DFT results

Compound	Symmetry	System	Functional	Remark	Result	experiment
SnPtS2Se2	C2/m	2D sheet, 1 layer	PET-MAD-S 1.6+D3(BJ) (machine-learned potential)	-	cleavage energy 0.33 J/m²	-
TaWS3Te	P3m1	neutral S vacancy (V_S) (site 2 of 3), 24-atom cell	rev-vdW-DF2	doubtful	density of states within about 0.4 eV of the Fermi level 0.409 states/eV per atom	-
loellingite iron diarsenide	-	substitutional Co on the Fe site (Co_Fe), 1 in 8	HSE06	doubtful: the run may have ended in a false, metastable or unconverged electronic or spin state	calculated gap between filled and empty levels 0.000 eV; net spin moment of the cell 1 μB; largest spin moment on one atom 1.029 μB	-
HfVS4	P2/m	2D sheet, 2 layers	PBE	-	density of states within about 0.2 eV of the Fermi level 0.459 states/eV per atom; spin polarisation near the Fermi level 93.05 %; largest spin moment on one atom 1.146 μB	-
(110)-oriented BPC2 surface	P2221	14.3 Å film	HSE06@PBE	-	ionization energy 5.29 eV	-
wurtzite MgTe	P63mc	-	PW91	-	calculated smallest direct gap 2.376 eV	band gap = 3.49 eV (β, wurtzite, direct)
(11-20)-oriented Ga3PAsSb surface	P3m1	6.1 Å film	PBEsol+D3	doubtful: it includes the strain energy of another functional's geometry	surface energy 0.84 J/m²	-
Zn2SO	P4/mmm	-	revPBE	-	calculated band gap 0.22 eV	ZnO0.5S0.5 (alloy): band gap = 2.6 eV (film)
PtNiSi2	Pmc21	-	PBE	-	lattice constant a 3.475 Å; lattice constant b 5.861 Å; lattice constant c 5.408 Å; density 9.344 g/cm³; mean distance to the nearest neighbour 2.338 Å; shortest distance between two atoms 2.317 Å	-
Mg4ZnO5	-	thin film exposing the (100) face, about 9 Å thick ({211} on the underlying cubic axes)	PBEsol	-	electron affinity 4.32 eV	-
K2OsBr6	Fm-3m	Cl substituting for Br, 1 in 24	SCAN	-	density of states within about 0.4 eV of the Fermi level 0.251 states/eV per atom; spin polarisation near the Fermi level -83.10 %; net spin moment of the cell 7.983 μB; largest spin moment on one atom 1.527 μB	-
(11-20)-oriented w-boron nitride surface	P63mc	11.5 Å film	PET-OMat-S (machine-learned potential)	-	surface energy 2.26 J/m²	-